Relaxed structures from a DFT study of Sc(acac)3 adsorbed on Al/Sc-terminated Al3Sc(111) precovered with 2.5 CH3CH(CH2)CH3 per nm²

They can include metastable forms and reference structures, such as a clean host or a free molecule. Learned potentials proposed many of the starting structures, and made any amorphous part.

A slab (Al84C35H66O6Sc29), relaxed in rev-vdW-DF2 with the first 56 atoms held:
220
Lattice="15.3199 0 0 -7.66 13.2674 0 0 0 32.5" pbc="T T F"
Sc 0 0 6
Al 7.66 0 6
Al 2.736 0.948 6
Al 10.396 0.948 6
Sc 5.471 1.895 6
Al 13.131 1.895 6
Al 0.547 2.843 6
Al 8.207 2.843 6
Al 3.283 3.791 6
Sc 10.943 3.791 6
Al -1.641 4.738 6
Al 6.019 4.738 6
Sc 1.094 5.686 6
Al 8.754 5.686 6
Al -3.83 6.634 6
Al 3.83 6.634 6
Al -1.094 7.581 6
Sc 6.566 7.581 6
Al 1.641 8.529 6
Al 9.301 8.529 6
Sc -3.283 9.477 6
Al 4.377 9.477 6
Al -0.547 10.424 6
Al 7.113 10.424 6
Al -5.471 11.372 6
Sc 2.189 11.372 6
Al -2.736 12.32 6
Al 4.924 12.32 6
Al 6.019 0.316 8.364
Al 13.678 0.316 8.364
Al 1.094 1.264 8.364
Sc 8.754 1.264 8.364
Al 3.83 2.211 8.364
Al 11.49 2.211 8.364
Sc -1.094 3.159 8.364
Al 6.566 3.159 8.364
Al 1.641 4.107 8.364
Al 9.301 4.107 8.364
Sc 4.377 5.054 8.364
Al 12.037 5.054 8.364
Al -0.547 6.002 8.364
Al 7.113 6.002 8.364
Al 2.189 6.95 8.364
Sc 9.848 6.95 8.364
Al -2.736 7.897 8.364
Al 4.924 7.897 8.364
Sc 0 8.845 8.364
Al 7.66 8.845 8.364
Al -4.924 9.793 8.364
Al 2.736 9.793 8.364
Al -2.189 10.74 8.364
Sc 5.471 10.74 8.364
Al 0.547 11.688 8.364
Al 8.207 11.688 8.364
Sc -4.377 12.636 8.364
Al 3.283 12.636 8.364
Al -0.52 1.579 10.739
Al 12.585 3.457 10.706
Sc 7.68 4.414 10.714
Al 2.71 5.367 10.737
Al 10.407 5.376 10.743
Sc -2.155 6.293 10.749
Al 8.202 7.236 10.748
Al 6.046 9.156 10.743
Al -3.808 11.052 10.729
Al 3.826 11.056 10.715
Sc -1.077 11.998 10.693
Al -6.047 12.937 10.704
Al 4.344 0.579 10.813
Sc 12.06 0.623 10.793
Al 7.132 1.562 10.79
Sc 2.229 2.514 10.757
Al 9.817 2.486 10.761
Al 4.942 3.476 10.752
Al -0.033 4.366 10.825
Al 5.42 6.262 10.818
Al 0.562 7.284 10.76
Al -4.404 8.155 10.805
Sc 3.306 8.219 10.794
Al -1.631 9.155 10.756
Al 1.056 10.072 10.78
Sc 8.794 10.081 10.753
Al 6.526 11.943 10.816
Al 1.64 12.977 10.764
Sc 10.911 3.789 13.023
Sc 2.161 11.396 13.044
Al -5.463 11.551 13.033
Sc 15.242 0 13.1
Sc 5.385 1.877 13.119
Al 13.169 2.074 13.08
Al 3.281 3.978 13.099
Sc 1.003 5.714 13.126
Al 11.484 6.559 13.134
Sc 6.488 7.563 13.106
Al -1.111 7.738 13.105
Sc -3.373 9.476 13.09
Al 4.419 9.671 13.088
Al 7.144 10.331 13.144
Al -2.714 12.248 13.13
Al 10.33 0.946 13.238
Al 0.571 2.763 13.158
Al 6.032 4.653 13.153
Al 8.749 5.738 13.199
Al 7.629 0.019 13.273
Al 8.182 2.805 13.258
Al 1.579 8.539 13.251
Al -0.569 10.436 13.298
Al 2.683 0.962 13.383
Al -1.697 4.745 13.379
Al 3.759 6.678 13.41
Al 9.255 8.501 13.389
Al 4.869 12.359 13.411
C -5.042 9.181 15.124
H -3.994 9.593 15.127
C 3.74 1.43 15.158
H 4.728 1.969 15.177
C -0.638 5.167 15.167
H 0.385 5.627 15.21
C 4.896 7.058 15.163
H 5.98 7.353 15.17
C 5.999 12.75 15.167
H 7.088 13.028 15.177
H -5.639 10.068 15.422
H 12.519 1.299 15.575
H 3.068 2.204 15.583
H -0.481 4.156 15.588
H 4.931 6.05 15.619
H -2.119 6.718 15.571
H 3.707 8.844 15.57
H 6.014 11.739 15.617
H -3.336 12.669 15.668
H 10.561 7.181 15.934
H -5.82 12.744 15.889
H 7.873 5.094 16.014
C 12.951 0.45 16.148
C -1.524 5.98 16.149
H 8.115 7.685 16.085
C 4.174 8.015 16.143
C 3.861 0.273 16.177
H 12.213 4.47 16.154
H 2.357 6.804 16.177
H 3.419 12.584 16.159
C 10.234 8.176 16.3
H 8.115 3.405 16.469
H -0.582 1.609 16.623
H -0.057 7.523 16.622
H 5.927 9.231 16.609
C 8.375 4.441 16.748
H 9.463 4.57 16.672
C -5.165 13.097 16.704
C -2.508 5.057 16.872
C 3.066 7.268 16.883
C 8.816 8.049 16.854
C 4.139 13.017 16.873
H 5.794 0.911 16.973
H -3.09 8.692 17.035
C 13.948 1.045 17.148
C -0.672 6.772 17.145
C 5.155 8.646 17.136
H 1.982 0.664 17.208
H 8.45 9.031 17.199
C 4.781 0.671 17.336
H 1.59 3.475 17.28
C -4.124 8.616 17.41
H -5.056 12.275 17.43
H 11.251 0.455 17.518
H -1.968 4.344 17.517
H -3.201 5.635 17.504
H 3.502 6.467 17.502
H 2.495 7.943 17.539
H 4.524 12.199 17.506
H 14.434 0.247 17.735
H 0.011 6.105 17.695
H 8.778 7.354 17.707
H 5.659 7.868 17.734
H 4.63 9.322 17.83
H -4.415 9.607 17.798
H 4.396 1.559 17.863
H 13.445 1.73 17.85
H -1.302 7.299 17.878
C 7.843 4.723 18.121
H -2.795 13.115 18.064
O 6.566 4.754 18.239
H -4.136 7.907 18.254
C 1.434 3.423 18.372
H 0.417 3.764 18.602
H 1.541 2.368 18.664
O 3.704 3.864 18.887
H 9.803 4.952 18.957
C 2.493 4.243 19.06
C 8.737 4.949 19.183
H 6.973 0.025 19.314
C 2.123 5.379 19.802
O 6.328 2.495 19.925
H 1.063 5.617 19.88
Sc 5.437 4.407 19.958
C 7.193 0.335 20.346
O 4.316 6.146 20.272
C 3.047 6.305 20.317
H 8.242 0.669 20.361
H 2.998 8.437 20.362
C 8.335 5.266 20.494
C 6.309 1.496 20.72
O 7.12 5.255 20.89
C 2.562 7.595 20.921
H 1.468 7.681 20.915
H -0.582 12.747 21.023
H 10.388 5.63 21.125
C 9.365 5.668 21.517
O 4.64 3.634 21.742
C 5.538 1.445 21.895
H 9.145 6.69 21.862
H 2.932 7.672 21.954
C 4.741 2.511 22.345
H 9.282 5.011 22.395
H 5.571 0.537 22.495
H 2.877 2.532 23.388
C 3.942 2.373 23.615
H 4.07 1.395 24.093
H 4.24 3.167 24.316

A slab (Al84C35H66O6Sc29), relaxed in rev-vdW-DF2 with the first 56 atoms held:
220
Lattice="15.3199 0 0 -7.66 13.2674 0 0 0 32.5" pbc="T T F"
Sc 0 0 6
Al 7.66 0 6
Al 2.736 0.948 6
Al 10.396 0.948 6
Sc 5.471 1.895 6
Al 13.131 1.895 6
Al 0.547 2.843 6
Al 8.207 2.843 6
Al 3.283 3.791 6
Sc 10.943 3.791 6
Al -1.641 4.738 6
Al 6.019 4.738 6
Sc 1.094 5.686 6
Al 8.754 5.686 6
Al -3.83 6.634 6
Al 3.83 6.634 6
Al -1.094 7.581 6
Sc 6.566 7.581 6
Al 1.641 8.529 6
Al 9.301 8.529 6
Sc -3.283 9.477 6
Al 4.377 9.477 6
Al -0.547 10.424 6
Al 7.113 10.424 6
Al -5.471 11.372 6
Sc 2.189 11.372 6
Al -2.736 12.32 6
Al 4.924 12.32 6
Al 6.019 0.316 8.364
Al 13.678 0.316 8.364
Al 1.094 1.264 8.364
Sc 8.754 1.264 8.364
Al 3.83 2.211 8.364
Al 11.49 2.211 8.364
Sc -1.094 3.159 8.364
Al 6.566 3.159 8.364
Al 1.641 4.107 8.364
Al 9.301 4.107 8.364
Sc 4.377 5.054 8.364
Al 12.037 5.054 8.364
Al -0.547 6.002 8.364
Al 7.113 6.002 8.364
Al 2.189 6.95 8.364
Sc 9.848 6.95 8.364
Al -2.736 7.897 8.364
Al 4.924 7.897 8.364
Sc 0 8.845 8.364
Al 7.66 8.845 8.364
Al -4.924 9.793 8.364
Al 2.736 9.793 8.364
Al -2.189 10.74 8.364
Sc 5.471 10.74 8.364
Al 0.547 11.688 8.364
Al 8.207 11.688 8.364
Sc -4.377 12.636 8.364
Al 3.283 12.636 8.364
Al 4.384 0.63 10.743
Al -0.538 1.582 10.727
Al 7.136 1.591 10.722
Sc 2.176 2.472 10.748
Al 9.834 2.517 10.734
Al 0.011 4.431 10.729
Al 5.462 6.343 10.726
Al 8.193 7.245 10.727
Sc 3.272 8.214 10.749
Al -1.686 9.167 10.74
Sc 8.698 10.097 10.707
Al 1.121 10.166 10.685
Al 1.638 12.988 10.744
Sc 12.057 0.666 10.78
Al 4.901 3.517 10.774
Al 12.629 3.482 10.777
Sc 7.625 4.421 10.782
Al 2.746 5.348 10.76
Al 10.373 5.377 10.769
Sc -2.214 6.34 10.763
Al 0.552 7.251 10.772
Al -4.386 8.2 10.775
Al 5.983 9.228 10.789
Al -3.852 11.052 10.805
Al 3.835 11.095 10.774
Sc -1.113 12.006 10.805
Al 6.548 12.023 10.763
Al -5.973 12.913 10.804
Al 9.329 8.459 12.943
Al -1.604 4.709 13.032
Al 1.611 8.579 12.999
Al -0.562 10.301 12.964
Sc 0.071 0.032 13.096
Al 7.626 0.166 13.089
Al 10.308 0.917 13.082
Sc 5.516 2.018 13.068
Al 8.333 2.806 13.133
Al 0.426 2.888 13.053
Al 3.27 3.741 13.075
Sc 11.01 3.723 13.092
Al -1.029 7.522 13.107
Sc 6.575 7.652 13.077
Al 4.369 9.554 13.074
Al -5.46 11.295 13.093
Sc 1.182 5.649 13.171
Al 8.775 5.713 13.206
Al 3.873 6.553 13.181
Sc -3.267 9.412 13.205
Sc 2.096 11.412 13.215
Al 4.992 12.288 13.224
Al 2.82 0.941 13.381
Al 13.178 1.853 13.407
Al 6.043 4.835 13.428
Al 11.451 6.569 13.404
Al 7.148 10.469 13.381
Al -2.746 12.447 13.389
O -1.537 10.101 14.619
O 1.858 8.312 14.832
O -0.646 7.433 14.991
O 1.006 11.105 15.035
C 2.326 6.981 15.093
C 7.171 9.286 15.148
C -2.082 11.389 15.148
H 0.591 0.58 15.158
C 1.705 0.708 15.166
H 5.766 2.569 15.156
C 12.297 2.564 15.187
H 11.614 3.454 15.165
C 5.888 3.685 15.195
C -3.795 7.609 15.232
H 6.773 8.234 15.167
H -3.853 8.722 15.193
H 8.24 9.165 15.406
C -0.092 6.263 15.493
H 10.973 0.917 15.598
H 2.079 2.813 15.585
H 4.926 4.027 15.62
C 1.277 6.091 15.569
H 9.427 7.167 15.631
H -4.121 10.712 15.608
H -5.573 13.036 15.604
H 13.203 2.994 15.652
H 7.986 3.927 15.729
H -2.828 7.414 15.721
H 4.329 7.628 15.66
H -1.976 5.242 15.789
Sc 0.221 9.255 15.784
C 0.339 11.993 15.851
C -1.018 12.116 15.87
H 13.342 0.153 16.029
H 10.691 5.061 15.997
H 5.489 10.357 16.027
H 7.459 11.922 15.965
H 1.616 5.173 16.059
H 6.844 6.118 16.147
C 3.504 7.019 16.059
C -3.221 11.096 16.12
H 9.193 0.46 16.203
H 4.119 1.421 16.215
C 11.675 1.554 16.169
C 1.98 1.866 16.158
C 7 3.941 16.24
C 10.382 7.205 16.195
C -1.031 5.438 16.316
H 3.885 6.006 16.255
C 6.491 10.002 16.342
H -0.111 2.261 16.615
H -0.571 4.484 16.602
H -3.526 12.033 16.611
H -1.395 12.869 16.57
C 1.223 12.815 16.735
C 12.712 0.628 16.796
H 7.171 1.854 16.839
H 10.039 2.843 16.839
C 10.622 5.822 16.789
C 7.321 11.206 16.787
C 3.29 1.631 16.91
C 6.828 5.31 16.896
H 9.948 9.223 16.934
H -2.911 10.373 16.894
H 3.176 7.473 17.012
H 2.13 12.247 16.988
C 0.828 2.046 17.148
H 8.323 10.882 17.116
H -1.279 6.003 17.235
C 10.883 2.277 17.264
C 7.015 2.839 17.304
H 5.676 8.189 17.278
C 10.22 8.229 17.323
O 1.632 9.57 17.316
H 5.866 5.362 17.434
H 11.56 5.797 17.368
H 4.561 13.093 17.372
H 13.369 1.183 17.486
H 3.567 2.509 17.515
H 9.802 5.527 17.462
O -0.968 8.861 17.462
C 6.313 9.048 17.531
H 3.188 0.769 17.591
H 7.628 5.508 17.626
H 6.841 11.734 17.626
H 0.674 1.125 17.736
H 0.71 13.116 17.659
H 6.056 2.813 17.848
H 11.534 2.99 17.797
H 1.027 2.871 17.853
H -4.157 8.334 17.878
H 7.289 8.657 17.859
H 10.48 1.569 18.006
H 7.82 3.001 18.04
H 9.437 7.916 18.032
H 5.858 9.573 18.386
C 1.573 9.636 18.59
C -0.796 8.969 18.732
H 3.265 10.919 18.852
H 3.594 9.205 19.119
H -2.378 7.654 19.328
C 0.409 9.362 19.328
C 2.851 10 19.294
H -2.787 9.373 19.397
C -1.984 8.646 19.596
H 0.453 9.428 20.414
H 2.717 10.136 20.374
H -1.739 8.668 20.664
